amorphous HfO2 with a surface OH density of 6.7 nm⁻², C atom (bonded to H, 2 C and Mg; one of 6 alike) of intact adsorbed MgCp2, coverage 0.84 per nm² by r2SCAN ΔSCF on r2SCAN+rVV10 geometries (remark: not checked against measurements; one small patch, and a learned potential made the glass; partly dissociated, with a bond stretched by over 18%) → chemical shift of the C 1s binding energy against C with H, 2 C and Mg neighbours in magnesocene vapour -1.95 eV, initial-state part of the C 1s shift (relative to C bonded to H, 2 C and Mg in gaseous MgCp2) -0.97 eV, final-state (screening) part of the C 1s shift (relative to C bonded to H, 2 C and Mg in gaseous MgCp2) -0.98 eV